Q: What does ωB97M-V/SMD//B3LYP-D4 give for the aqueous cleavage of the Ga-P bond of Ga(OH)2(H2O)-PH2 (a cluster model of GaP) by HBr (3 further explicit waters, etchant at 1 mol/L, its parts already together, a path on which the metal first binds the new group) (remark: this method missed its lab check; includes the metal's uptake of water; the metal may hold too few waters)?
A: The Gibbs energy of the reactant complex relative to the separated reactants (25 °C) is -29.1 kJ/mol, the Gibbs energy of the first transition state relative to the separated reactants (Ga-Br forms, 25 °C) is -13.1 kJ/mol, the Gibbs energy of the first intermediate relative to the separated reactants (with the bond whole and a new group other than water on the metal, 25 °C) is -47.5 kJ/mol, the Gibbs energy of the second transition state relative to the separated reactants (3 H transfers, 25 °C) is 25.9 kJ/mol, the Gibbs energy of the second intermediate relative to the separated reactants (with the bond whole and a new group other than water on the metal, 25 °C) is -26.0 kJ/mol and the Gibbs energy of the product complex relative to the separated reactants (25 °C) is -43.4 kJ/mol.

Task: estimate the DD-PBE0 result for substitutional N at the O site in low-density amorphous InGaZnO4 (ρ = 4.75 g/cm³) (Fermi energy at the conduction band edge, ½N2 and ½O2 reference states, O site formerly bound to Ga (1.83 Å), Zn (2.00 Å), In (2.06 Å)) (remark: a learned potential made the glass; not checked against measurements, and a related check on crystals missed; a single hole may be bound too weakly; one site in one model).
Answer: formation energy (charge 0) 4.40 eV

Q: What does scalar-relativistic r2SCAN give for a free pair of neutral nitrogen and antimony atoms (lowest-energy electronic solution found, interaction potential in units of the bare nucleus–nucleus Coulomb energy) (remark: not checked against measurements)?
A: The screening function (0.15 Å apart) is 0.339, the screening function (0.2 Å apart) is 0.263, the screening function (0.25 Å apart) is 0.204, the screening function (0.3 Å apart) is 0.160, the screening function (0.35 Å apart) is 0.130 and the screening function (0.4 Å apart) is 0.107.

Task: estimate the DFT-r2SCAN result for ZrO2 in the antipolar Pbca structure, dual-substituted on the cation sublattice with 12.5% Y and 12.5% Ta (fully relaxed, single Zr24Y4Ta4O64 SQS) (remark: not checked against measurements).
Answer: energy relative to the polar Pca21 phase -7.7 meV per formula unit

Q: What does r2SCAN+rVV10 give for La/Ta co-substituted Pca2₁ HfO2 (La on 12.5% of cation sites, Ta on 12.5% of cation sites) (fully relaxed, single Hf24La4Ta4O64 SQS) (remark: the polar phase is strongly distorted)?
A: The volume per cation site is 34.97 Å³ and the mean polar displacement of the anions from their fluorite sites is 0.180 Å.

Task: estimate the harmonic transition-state theory on RPBE//rev-vdW-DF2 result for WF5(ads) → WF4(ads) + F(ads) on Si-terminated tetragonal WSi2(112) (remark: further bonds break past the saddle).
Answer: log10 of the forward rate constant in s⁻¹ (200 °C) 11.7, log10 of the forward rate constant in s⁻¹ (300 °C) 11.9, log10 of the forward rate constant in s⁻¹ (400 °C) 12.0 and log10 of the backward rate constant in s⁻¹ (300 °C, per site at unit coverages) 3.7

Task: estimate the DD-r2SCAN result for a substitutional Te impurity at the O site (TeO) in m-zirconia (O site type: 3 × Zr at mean 2.09 Å, spin polarization 1 μB at q = +3 and 0 μB at q = +2, metastable minimum used for q = +3) (remark: it has rearranged away from the named sites; one charge is never the lowest (negative U); the host also self-traps holes; such barriers missed their lab check, and real ones can be far lower).
Answer: classical capture barrier from the configuration-coordinate curves (hole capture at charge +2) 0.69 eV and Marcus capture barrier (hole capture at charge +2) 0.50 eV

Q: What does DFT-r2SCAN give for the Al-vacancy pair (AlSi–VO) in orthorhombic Si2N2O (disilicon dinitride oxide) [No. 36] (charge +1, atom: N with 2 Si at 1.70 to 1.71 Å and 1 Al at 1.75 Å, 1.7 Å from the defect) (remark: the vacancy's electrons may be shared out unevenly)?
A: The Bader charge of N (ground state) is -2.32 e and the change in the Bader charge of N (from the perfect crystal) is -0.01 e.

Q: What does optB88-vdW//r2SCAN+rVV10 give for the reaction [C6H5N]H* + Hf(NMe2)4 → [C6H5N]Hf(NMe2)3* + HNMe2 (Hf(NMe2)4 = tetrakis(dimethylamido)hafnium) at a full inhibitor layer of aniline (bound by aniline → C6H6N* + ½ H2; 2.6 per nm²) on bare (110) face of molybdenum (cell footprint 1.54 nm²) (remark: not checked against measurements)?
A: The transition-state energy (relative to the separated reactants) is 0.55 eV, the activation barrier (from the adsorbed state) is 1.58 eV, the reaction energy (from the separated reactants to the adsorbed products) is -0.67 eV and the reaction energy (from the separated reactants to the separated products) is -0.36 eV.

Task: estimate the r2SCAN with semicore states result for an O atom (bonded to 3 In and 1 Ga at 1.89 to 2.61 Å) in amorphous In-Ga-Zn oxide (In:Ga:Zn = 2:1:1) (defect-free, quenched sample 2) (remark: such values missed their lab check; a learned potential made the glass; the sign means little, as η is near 1).
Answer: quadrupole coupling C_Q of ¹⁷O -2.79 MHz

Q: What does r2SCAN+rVV10//rev-vdW-DF2 give for CH3CHCH3* → CH3CCH3* + H* on W(110) (remark: the same calculation in rev-vdW-DF2 missed its lab check)?
A: The activation barrier from the adsorbed reactant is 0.31 eV.

Q: What does DFT-r2SCAN give for a Ga atom (bonded to 5 O; to 4 O without the defect; 2.48 Å from the defect) at interstitial H (charge -1; as a hydroxyl; nearest metals Ga at 2.5 Å, Ga at 2.6 Å, Zn at 2.7 Å, Zn at 2.7 Å and Zn at 3.0 Å) in In-Ga-Zn oxide (amorphous, 2:1:2 metal atomic ratio) (remark: such values missed their lab check; a learned potential made the glass; it may ionize in a larger cell; metals trap two of the electrons, and in HSE06 such forms are almost never as stable as charge +1; includes a lasting rearrangement of the glass)?
A: The quadrupole coupling C_Q of ⁷¹Ga is 16.6 MHz and the field-gradient asymmetry η is 0.79.